Within r2SCAN+rVV10, a shorted metal-ferroelectric-metal structure of Pca2_1 Hf0.5Zr0.5O2(001) with N-terminated TiN(111) as top and bottom electrodes (8 cation planes thick, ordered alloy, rock-salt TiN strained to fit the film, abrupt single-domain model, polarization counted from cubic fluorite, with 1/2 O removed for each outermost cation at its top interface, polarized away from the top interface, at the interface that the polarization points away from) (remark: not checked against measurements) is found to have a number of contacts per unit area between film O and electrode N atoms of 1.3 per nm², a smallest interatomic separation between film-side O and electrode-side N of 1.38 Å, an average O(film)–N(electrode) bond length of 1.38 Å, a number of contacts per unit area between film O and electrode Ti atoms of 3.8 per nm², a smallest interatomic separation between film-side O and electrode-side Ti of 1.83 Å and an average O(film)–Ti(electrode) bond length of 1.94 Å.
(0001)-oriented wurtzite ZnO between short-circuited nitrogen-terminated TiN(111) electrodes (8 cation planes thick, rock-salt TiN strained to fit the film, single domain, at the interface that the polarization points away from) was studied in r2SCAN+rVV10 (remark: not checked against measurements; an electrode reconstructed; an interface reacted; the film reconstructed here), where its number of contacts per unit area between film O and electrode N atoms equals 1.6 per nm², its smallest interatomic separation between film-side O and electrode-side N equals 1.47 Å, its average O(film)–N(electrode) bond length equals 1.47 Å, its number of contacts per unit area between film O and electrode Ti atoms equals 9.5 per nm², its smallest interatomic separation between film-side O and electrode-side Ti equals 1.86 Å and its average O(film)–Ti(electrode) bond length equals 2.11 Å.